According to rev-vdW-DF2, an ordered monolayer of the amine C12H27N (R-NH2 → RNH2*, R = dodecyl) on clean Rh(111) single-crystal surface (4.02 molecules per square nanometre, with 1 in the computational cell) (remark: not checked against measurements) has an energy change per molecule on reaction of the gas with the uncoated surface (negative if energy is released) of -2.07 eV, an area-normalised energy of reaction between the uncoated substrate and the vapour (negative when exothermic) of -8.3 eV/nm² and a WF of the uncoated surface of 5.47 eV. At the r2SCAN meta-GGA level, an O atom (bonded to 2 In and 1 Ga; 3.74 Å from the defect) at an O vacancy (charge 0; the missing O was bonded to 2 In, 1 Ga and 1 Zn; nearest metals Zn at 1.7 Å, Ga at 2.0 Å, In at 2.4 Å, In at 2.6 Å and Ga at 3.2 Å) in a-InGaZnO (In:Ga:Zn = 4:1:1) (remark: not checked against measurements; a learned potential made the glass; with the core hole its sign may differ) shows an initial-state O 1s core-level binding energy shift relative to the O average in the defect-free film of -0.42 eV and an initial-state O 1s core-level binding energy shift relative to the same atom in the defect-free structure of -0.50 eV. At the DD-r2SCAN level, Al on C's site next to interstitial H in C (Fd-3m) (net spin 1 μB at charge -1 and 0 μB at charge -2) (remark: the pair isn't bound at some charges; such values missed their lab check) shows a vertical transition energy for radiative electron capture, initial charge state -1 of 0.26 eV, an E_abs for electron photoemission to the conduction band from q = -2 (vertical) of 0.71 eV, a photon energy of vertical emission on hole capture at charge -2, if radiative of 4.88 eV and a vertical optical ionization energy, hole to the valence band, initial charge state -1 of 5.32 eV. At the r2SCAN+rVV10 level, hexafluorobutadiene adsorbed on Si(100)-(2×1), with one F on each dimer atom (molecular adsorption, coverage 0.85 nm⁻²) (remark: at best metastable, as a reacted form is lower in r2SCAN+rVV10) shows a distortion energy of the surface on adsorption of 0.07 eV, an energy cost of distorting the adsorbate from its free geometry to its adsorbed geometry of 0.08 eV, an interaction energy between the deformed adsorbate and the deformed surface of -0.60 eV and a non-local dispersion part of the adsorption energy of -0.35 eV. At the r2SCAN ΔSCF on r2SCAN+rVV10 geometries level, a C atom (in C2H6GaO; bonded to 3 H and C) of the adsorbed product of the step O-GaEt2* + H2O → O-GaEt(OH)* + C2H6 (earlier: GaEt3 binds at O-H and loses Et as C2H6) on hydroxylated (111) surface of bixbyite-type In2O3 with a bridging OH coverage of 3.4 nm⁻² (adsorbed at a surface density of 0.56 × 10¹⁴ per cm²) (remark: its lab check passed, but had no case like this; the product may have lower forms) shows a C 1s binding energy (referenced to the vacuum level of the adsorbate-free surface, calibrated to one measured line) of 289.00 eV. At the r2SCAN meta-GGA level, an O atom (bonded to 3 In and 1 Zn; 3.60 Å from the defect) at an O vacancy holding one H (charge +1; as H on metal; the missing O was bonded to 3 In and 1 Zn; nearest metals In at 2.0 Å, In at 2.3 Å, Zn at 2.6 Å, In at 2.7 Å and In at 3.6 Å) in amorphous indium zinc oxide with an atomic In:Zn ratio of 1:3 (remark: such values missed their lab check; a learned potential made the glass) shows a ¹⁷O QCC (C_Q) of -1.86 MHz and a η (EFG) of 0.34. At the vdW-DF2 level, Ru(EtCp)2 adsorbed on bare W(110) (coverage 0.88 per nm², intact) (remark: the same calculation in r2SCAN+rVV10 missed its lab check; partly dissociated, with a bond stretched by over 18%) shows an adsorption energy (negative if bound) of -2.09 eV. At the DLPNO-CCSD(T)/CBS//B3LYP-D4 plus ωB97M-V/SMD solvation level, the aqueous-phase reaction between HF and Ge(OH)3(NHGeF3) forming GeF4 and Ge(OH)3(NH2) (undissociated species, c = 1 mol/L, pure H2O as implicit solvent only) (remark: checked against only a few measurements; the continuum hydrates HF too weakly) shows a ΔrG(25 °C) of 1.5 kJ/mol.